Simulation summary

β-Si3N4(0001) with 6.0 NH2 and 6.0 NH per nm², band of the Si-C stretch of CH3 bonded to Si (mixed with the skeletal bend at Si bonded to C and three N; symmetric Si-N stretch of NH bonded to two Si; the higher in wavenumber of 2 such; one mode per cell) at the reacting site after the step N-H* + SiMe2(NMe2)2 → N-SiMe(NMe2)2* + CH4, 1.5 nm² cell | rev-vdW-DF2 (remark: the product may have lower forms) | avg. bond length (stretching bonds) 1.881 Å
β-MoSi₂ [No. 180], Auᵢ, in the growth that favours it most, with chemical potentials relative to the elements of 0 eV for Au | r2SCAN with HSE06 band edges (remark: an unsure finite-size correction; a lower state may be missing; the defect may not keep this charge in a larger cell; not checked against measurements) | formation energy at the VBM for charge state -2 7.99 eV | formation energy at the VBM for charge state -3 8.73 eV
N vacancy with added O near the interface of Si₃N₄ on the polar faces of Al₀.₂₅Ga₀.₇₅N, 3.9 Å into the Al0.25Ga0.75N from interface 1, the metal face, (0001), of Al0.25Ga0.75N against Si3N4 | HISS (remark: one site in one model; a metastable level in HSE06; the same calculation in HSE06 missed its lab check) | ε(+1/0) − E_VBM, Al₀.₂₅Ga₀.₇₅N 4.42 eV | ε(0/-1) − E_VBM, Al₀.₂₅Ga₀.₇₅N 4.33 eV
unmodified MgO (100) surface, ordered monolayer of the carboxylic acid C5H10O2 (R-COOH → RCOO* + H*, R = butyl, H* on a surface anion), 3.25 molecules per nm², 2 per cell | rev-vdW-DF2 (remark: this kind of calculation missed its lab check; such changes were mostly too negative) | ΔΦ (vacuum level shift, no band bending) 0.45 eV